DFT results

crystal & symmetry & method & absorption of a small sphere in water (400 to 700 nm) [μm²/μm³] & absorption of a small sphere in water (700 to 1350 nm) [μm²/μm³] \\
\hline
Sc3MgPt4 & P4/mmm & DFT (r2SCAN) & 35 & 3.1 \\
ScPd3Ga3 & R-3 & DFT (r2SCAN) & 14 & 3.7 \\
Ti3Fe2 & P4/mmm & DFT (r2SCAN) & 7.7 & 3.6 \\
V2W & Fd-3m & DFT (r2SCAN) & 8.9 & 3.2 \\
La4PtGa3 & Pmm2 & DFT (r2SCAN) & 20 & 5.7 \\
CaPdAl & Imma & DFT (r2SCAN) & 31 & 5.0 \\
TiNbVIr & F-43m & DFT (r2SCAN) & 10 & 3.1 \\
In2GaSn3 & C2/m & DFT (r2SCAN) & 4.0 & 1.2 \\
MoRh6Zn5 & Cmmm & DFT (r2SCAN) & 10 & 3.8 \\
LiCu2O3 & Pmmn & DFT (r2SCAN) & 20 & 5.4 \\
Y2PdAu & Amm2 & DFT (r2SCAN) & 27 & 6.4 \\
BaSbP & P2_1/m & r2SCAN+rVV10 & 18 & 3.3 \\